We ran r2SCAN + Kubo-Greenwood on PBEsol geometries on Br randomly substituted for Ir in iridium (Ir) in Fm-3m (N_defects/N_sites = 5.8/100, static ions, directional average) and found that its residual (zero-temperature) resistivity is 28.4 μΩ cm and its specific residual resistivity of the defects ρ0/c is 4.9 μΩ cm per % of sites.